DFT results

r²SCAN+rVV10 predicts that ZrAl3(001) on BAs(110) has a smallest cross-interface atomic separation of 2.34 Å and an interface dipole of -0.59 eV.